Simulation summary

| crystal | symmetry | theory | directionally averaged lattice thermal conductivity κ_L at 300 K [W m⁻¹ K⁻¹] | orientation-averaged phonon thermal conductivity at 300 K for isotopically pure material [W m⁻¹ K⁻¹] |
|---|---|---|---|---|
| ordered Si0.5Ge0.5 | No. 25 | PET-MAD-S 1.6 (machine-learned potential) | 59.04 | 68.15 |